Computed values

Compound, Symmetry, Case, Method, Computed band gap [eV]
GaBP₂, P3m1, +1% strain applied along the [11̄00] axis, WC, 0.3